r²SCAN + Boltzmann transport with electron-phonon scattering predicts that AlZr2 (I4/mcm) (remark: this method missed its lab check on Hall coefficients for a constant mean free path) has an ordinary weak-field Hall coefficient at 295 K (negative if electron-like) (field along a) of 1.12 ×10⁻¹⁰ m³/C, an ordinary weak-field Hall coefficient at 295 K (negative if electron-like) (field along c) of 3.15 ×10⁻¹⁰ m³/C, an ordinary weak-field Hall coefficient at 295 K (negative if electron-like) (averaged over directions) of 1.80 ×10⁻¹⁰ m³/C and a phonon-limited Hall mobility at 295 K (from the means over directions) of 4.2 cm²/(V s). PBEsol + Boltzmann transport with a constant relaxation time gives Ga12PtY4 (Im-3m) (r2SCAN structure) (remark: the same calculation in r2SCAN missed its lab check on Hall coefficients for a constant mean free path) an ordinary weak-field Hall coefficient at 295 K (negative if electron-like) of 3.50 ×10⁻¹⁰ m³/C. HSE06 + Boltzmann transport with a constant relaxation time gives CrB-type HfAl (Cmcm) (r2SCAN structure, axes a < c < b) (remark: the same calculation in r2SCAN missed its lab check on Hall coefficients for a constant mean free path; so anisotropic that a polycrystal's value can lie far from the mean) an ordinary weak-field Hall coefficient at 295 K (negative if electron-like) (field along a) of 11.6 ×10⁻¹⁰ m³/C, an ordinary weak-field Hall coefficient at 295 K (negative if electron-like) (field along b) of 0.716 ×10⁻¹⁰ m³/C, an ordinary weak-field Hall coefficient at 295 K (negative if electron-like) (field along c) of 1.03 ×10⁻¹⁰ m³/C and an ordinary weak-field Hall coefficient at 295 K (negative if electron-like) (averaged over directions) of 4.44 ×10⁻¹⁰ m³/C. HSE06 + Boltzmann transport with a constant mean free path gives MoSi2-type Ti2Zn (I4/mmm) (r2SCAN structure) (remark: the same calculation in r2SCAN missed its lab check) an ordinary weak-field Hall coefficient at 295 K (negative if electron-like) (field along a) of -0.646 ×10⁻¹⁰ m³/C, an ordinary weak-field Hall coefficient at 295 K (negative if electron-like) (field along c) of -0.483 ×10⁻¹⁰ m³/C and an ordinary weak-field Hall coefficient at 295 K (negative if electron-like) (averaged over directions) of -0.591 ×10⁻¹⁰ m³/C. r²SCAN + SOC + Boltzmann transport with a constant mean free path gives antifluorite PRh2 (r2SCAN structure) (remark: the same calculation in r2SCAN missed its lab check) an ordinary weak-field Hall coefficient at 295 K (negative if electron-like) of 2.46 ×10⁻¹⁰ m³/C. r²SCAN + SOC + Boltzmann transport with a constant mean free path gives beta-Ni3Sb (Fm-3m) (r2SCAN structure) (remark: the same calculation in r2SCAN missed its lab check; the lattice has imaginary phonons at 295 K in one or more functionals) an ordinary weak-field Hall coefficient at 295 K (negative if electron-like) of 0.135 ×10⁻¹⁰ m³/C. PBEsol + Boltzmann transport with a constant relaxation time predicts that In4PbBi3 (I4/mcm) (r2SCAN structure) (remark: the same calculation in r2SCAN missed its lab check on Hall coefficients for a constant mean free path; without dispersion, so weakly bound layers or chains may lie too far apart; so anisotropic that a polycrystal's value can lie far from the mean) has an ordinary weak-field Hall coefficient at 295 K (negative if electron-like) (field along a) of 10.4 ×10⁻¹⁰ m³/C, an ordinary weak-field Hall coefficient at 295 K (negative if electron-like) (field along c) of 5.55 ×10⁻¹⁰ m³/C and an ordinary weak-field Hall coefficient at 295 K (negative if electron-like) (averaged over directions) of 8.78 ×10⁻¹⁰ m³/C. PBEsol + Boltzmann transport with a constant mean free path predicts that Mo3Ni2N (P4132) (r2SCAN structure) (remark: the same calculation in r2SCAN missed its lab check; may not be converged) has an ordinary weak-field Hall coefficient at 295 K (negative if electron-like) of 0.743 ×10⁻¹⁰ m³/C. HSE06 + Boltzmann transport with a constant relaxation time gives Bi3Sr4 (I-43d) (r2SCAN structure) (remark: the same calculation in r2SCAN missed its lab check on Hall coefficients for a constant mean free path; without dispersion, so weakly bound layers or chains may lie too far apart) an ordinary weak-field Hall coefficient at 295 K (negative if electron-like) of 37.7 ×10⁻¹⁰ m³/C. r²SCAN + SOC + Boltzmann transport with a constant relaxation time predicts that half-Heusler CuMgSb (F-43m) (r2SCAN structure) (remark: the same calculation in r2SCAN missed its lab check on Hall coefficients for a constant mean free path) has an ordinary weak-field Hall coefficient at 295 K (negative if electron-like) of -8.08 ×10⁻¹⁰ m³/C. HSE06 + Boltzmann transport with a constant relaxation time gives Ni2SiTa3 (Fd-3m) (r2SCAN structure) (remark: the same calculation in r2SCAN missed its lab check on Hall coefficients for a constant mean free path; the mean Hall coefficient's sign depends on the scattering that is assumed) an ordinary weak-field Hall coefficient at 295 K (negative if electron-like) of 8.28 ×10⁻¹⁰ m³/C. r²SCAN + Boltzmann transport with a constant mean free path gives Au (r2SCAN structure) (remark: this method missed its lab check) an ordinary weak-field Hall coefficient at 295 K (negative if electron-like) of -0.699 ×10⁻¹⁰ m³/C.